Calculated properties

TaMoW₆ (space group #123) by MACE-MPA-0 (machine-learned potential) (remark: without LO-TO splitting) → highest phonon wavenumber at q = 0 (without LO–TO splitting) 221 cm⁻¹
MgIn2GeN4 (space group I-42m), on the lattice of MgIn2SnN4 by HSE12 → theoretical minimum direct band gap 1.916 eV